{"formula": "amorphous InGaZnO4 of low density (5.53 g/cm³)", "case": "In atom (neighbours O at 2.06, 2.08, 2.08 and 2.09 Å; nearest metal In at 3.16 Å; 2.26 Å from the defect) at an O vacancy (charge +2; the missing O was bonded to 1 In, 1 Ga and 1 Zn; nearest metals Ga at 2.0 Å, Zn at 2.1 Å, In at 2.3 Å, Ga at 2.6 Å and Ga at 3.3 Å)", "xc": "r²SCAN", "remark": "not checked against measurements; a learned potential made the glass; includes a lasting rearrangement of the glass; without the cell's charged background, about 0.2 eV higher per unit of positive charge; with the core hole its sign may differ", "initial-state In 1s binding-energy shift (relative to its element's mean in the defect-free film) [eV]": 0.77, "initial-state In 1s binding-energy shift (relative to the same atom without the defect) [eV]": 0.53}